DFT results

The (112) surface plane of Mn2Co2Ni2SnGe (P-4m2) was studied in RPBE (remark: on (112), C next to Co, Mn and Ni, O to Co, Mn and Sn), where its activation barrier Ea for dissociating gaseous CO on the surface, calculated with the RPBE functional equals 1.03 eV, its dissociation barrier of adsorbed CO (RPBE) equals 2.68 eV and its CO dissociation TS energy (RPBE) equals 1.03 eV.